First-principles data

1. monoclinic ZrO2, technetium on the zirconium site (Tc_Zr), charge -1, spin 1, about C1 symmetry, nucleus: Zr with 7 O at 2.05 to 2.27 Å, 3.18 Å from the atom with the most spin: HSE06 (remark: not checked against measurements) quadrupolar coupling constant of ⁹¹Zr -19.7 MHz, EFG asymmetry parameter η 0.39